Simulation summary

Crystal; System; Theory; Remark; Shortest bond length Si-N [Å]; Longest bond length Si-N [Å]; Bond length Si-F (to the adsorbate) [Å]
beta-Si3N4 (0001) (clean surface); "surface Si atom (bonded to 3 N, and to F of the adsorbate; 0.4 Å below the adsorbate-free surface's top heavy atom) beside intact adsorbed hexafluorobutadiene, coverage 0.67 per nm²"; r²SCAN+rVV10; "the surface is metastable, as it has a lower form; at best metastable, as a reacted form is lower"; 1.67; 1.73; 1.83